| formula | space group | case | theory | remark | substitution energy [eV] |
|---|---|---|---|---|---|
| Au1 C2 Cr4 Ge1 | P6̄m2, no. 187 | molybdenum incorporated on the chromium sublattice (Mo_Cr) (site 2 of 2), 1 in 16 | r2SCAN meta-GGA | doubtful: the cells may be in different spin or electronic states, so their differences needn't come from the stated change | -3.8 |